## CrMn2Ni (Fm-3m), +3.6% (001) biaxial strain, out-of-plane dimension fixed
r2SCAN results
density of states N(E) averaged over approximately E_F ± 0.2 eV: 0.438 states/eV per atom
Fermi-surface average of v_F: 2.125 10⁵ m/s
degree of spin polarisation around E_F: 75.01 %
highest spin moment of any atom: 3.910 μB
energy relative to the unstrained structure: 2.344 meV/atom
average in-plane stress (σ_xx + σ_yy)/2 (tensile > 0): 0.745 GPa

## ordered Fe3Sn0.5Ge0.5 (P4/mmm), in the Fe6GaGe lattice
r2SCAN results
density of states N(E) averaged over approximately E_F ± 0.2 eV: 0.453 states/eV per atom
degree of spin polarisation around E_F: -3.10 %
highest spin moment of any atom: 2.647 μB

## Rh2CuTi3 (Cmmm), on the lattice of Rh2CuAl3
PBEsol results
density of states N(E) averaged over approximately E_F ± 0.2 eV: 0.802 states/eV per atom

## SnSi6C (P3m1)
r2SCAN results
density of states N(E) averaged over approximately E_F ± 0.2 eV: 0.140 states/eV per atom

## Nb2PtAl3 (Cmmm), +2% (001) biaxial strain, out-of-plane dimension fixed
WC results
density of states N(E) averaged over approximately E_F ± 0.2 eV: 0.405 states/eV per atom

## RhAgCu4 (P4/mmm)
rev-vdW-DF2 results
density of states N(E) averaged over approximately E_F ± 0.2 eV: 0.686 states/eV per atom

## Ru2C (Pnnm)
HISS results
density of states N(E) averaged over approximately E_F ± 0.2 eV: 0.485 states/eV per atom

## Nb5CN4 (P-6m2)
SCAN results
density of states N(E) averaged over approximately E_F ± 0.2 eV: 0.295 states/eV per atom

## LaTi2Zn (P4/mmm), in the LaSc2Zn lattice
MS-PBEl results
remark: doubtful
density of states N(E) averaged over approximately E_F ± 0.2 eV: 1.464 states/eV per atom

## BaNiPF (P4/nmm)
HSE06 results
density of states N(E) averaged over approximately E_F ± 0.2 eV: 0.286 states/eV per atom

## CrSi2-type tantalum digermanide, strained +2.25% in shear between [0001] and [1-100]
PBEsol+SOC results
density of states N(E) averaged over approximately E_F ± 0.2 eV: 0.369 states/eV per atom

## Na2CoO2 (R-3m)
PBEsol results
remark: doubtful: two programs disagree under PBEsol
density of states N(E) averaged over approximately E_F ± 0.2 eV: 0.913 states/eV per atom
degree of spin polarisation around E_F: -60.39 %

## La2YNi2 (Cmmm)
r²SCAN+rVV10 results
density of states N(E) averaged over approximately E_F ± 0.2 eV: 0.733 states/eV per atom

## TiRuAuPt (Pmmm)
BEEF-vdW results
density of states N(E) averaged over approximately E_F ± 0.2 eV: 0.762 states/eV per atom
Fermi-surface average of v_F: 3.002 10⁵ m/s

## WRuAl2 (I4/mmm), in the WRuNi2 lattice
WC results
density of states N(E) averaged over approximately E_F ± 0.2 eV: 0.588 states/eV per atom
Fermi-surface average of v_F: 6.177 10⁵ m/s

## trigonal barium disilicide, ε_[11-20] = -2.4%, uniaxial
r2SCAN results
density of states N(E) averaged over approximately E_F ± 0.2 eV: 0.282 states/eV per atom
Fermi-surface average of v_F: 5.738 10⁵ m/s
direction-averaged ω_p: 3.391 eV
orientationally averaged ρλ figure of merit: 28.99 10⁻¹⁶ Ω m²
energy relative to the unstrained structure: 4.398 meV/atom
uniaxial stress σ (positive in tension): -2.444 GPa

## BaSrCd2Zn2 (P-3m1)
r2SCAN results
remark: doubtful
density of states N(E) averaged over approximately E_F ± 0.2 eV: 0.808 states/eV per atom

## NbS2 (R3m), on the lattice of NbSe2
LDA (VWN) results
density of states N(E) averaged over approximately E_F ± 0.2 eV: 1.090 states/eV per atom
Fermi-surface average of v_F: 1.847 10⁵ m/s

## LaPtP (P-6m2)
r²SCAN+SOC results
density of states N(E) averaged over approximately E_F ± 0.2 eV: 0.392 states/eV per atom
Fermi-surface average of v_F: 3.177 10⁵ m/s

## Sn2AsS (R-3m)
r2SCAN results
density of states N(E) averaged over approximately E_F ± 0.2 eV: 0.474 states/eV per atom
direction-averaged ω_p: 5.740 eV
ab-plane unscreened plasma frequency: 5.791 eV
unscreened plasma frequency along c: 5.639 eV
orientationally averaged ρλ figure of merit: 12.87 10⁻¹⁶ Ω m²
basal-plane resistivity scaling figure of merit (ρ_0λ): 12.46 10⁻¹⁶ Ω m²

## ordered Sn0.5Ge0.2Si0.3 (Imm2), biaxial ε_∥ = -0.8%, (100) plane
PBEsol results
density of states N(E) averaged over approximately E_F ± 0.2 eV: 0.126 states/eV per atom
energy relative to the unstrained structure: 0.938 meV/atom
average in-plane stress (σ_xx + σ_yy)/2 (tensile > 0): -0.665 GPa

## CuNb2Sb3 (P-4m2)
r2SCAN results
density of states N(E) averaged over approximately E_F ± 0.2 eV: 0.543 states/eV per atom

## HfIrRhNi (Pmmm)
r²SCAN+rVV10 results
density of states N(E) averaged over approximately E_F ± 0.2 eV: 0.824 states/eV per atom
Fermi-surface average of v_F: 3.682 10⁵ m/s

## GeSiC (P3m1), at 12 GPa
r2SCAN results
density of states N(E) averaged over approximately E_F ± 0.2 eV: 0.177 states/eV per atom